Calculated properties

Task: estimate the DD-PBE0 on HSE06 geometries result for interstitial Co in diamond cubic Si (Fd-3m) (charge +1, spin 1, about Td symmetry, nucleus: Si with 4 Si at 2.35 to 2.36 Å, 4.78 Å from the atom with the most spin, mean of 4 alike).
Answer: local spin population from Voronoi analysis -0.001 electrons

Q: What does HSE06 hybrid DFT give for the B<sub>C</sub>–H<sub>i</sub> pair in 4H-silicon carbide (4H polytype, charge -1, spin 1/2, on the quasi-cubic site of C, about Cs symmetry, nucleus: Si with 1 H at 1.70 Å, 3 C at 1.87 to 1.89 Å and 1 B at 1.99 Å, 1.7 Å from the atom with the most spin) (remark: this charge is never the stable one)?
A: The local spin population from Voronoi analysis is 0.056 electrons, the site-projected net spin of s character (PAW sphere) is 0.014 electrons, the atomic p spin population ρ<sub>p</sub> (PAW sphere) is 0.011 electrons and the integrated d spin density inside the atomic PAW sphere is 0.012 electrons.